Calculated properties

Within PBE, Mg4ZrN4 (P-43m) is found to have a volume of 13.4 Å³/atom.